Simulation summary

Rh (space group Fm-3m, cubic), relaxed (111)[11-2] shear, constant hydrostatic P = 4 GPa, stress and strain measured from the pressurized state | DFT (r2SCAN) | distance between the Rh-Rh neighbours that the load stretches most (at 0% shear strain) 2.675 Å | distance between the Rh-Rh neighbours that the load stretches most (at 1.4% shear strain) 2.692 Å | distance between the Rh-Rh neighbours that the load stretches most (at 3.5% shear strain) 2.718 Å | distance between the Rh-Rh neighbours that the load stretches most (at 7% shear strain) 2.765 Å | distance between the Rh-Rh neighbours that the load stretches most (at 10.5% shear strain) 2.817 Å | distance between the Rh-Rh neighbours that the load stretches most (at 12.2% shear strain) 2.845 Å